[a mean-field microkinetic model on rev-vdW-DF2 (worse than guessing on published processes)] thermal ALD of Ir on Ir(211) from IrCp(CO)2, then NH3, doses: 10 Pa for 2 s then 100 Pa for 10 s, with 5 s purges (remark: this model missed its lab check; every site acts as a step edge in the model; the precursor already loosens a ligand as it lands; the model has no sink for the precursor's carbon, so any that stays limits growth; self-limited growth, with solid C favoured; not yet steady): net Ir loading per cycle at T = 200 °C = 1.1 atoms/nm²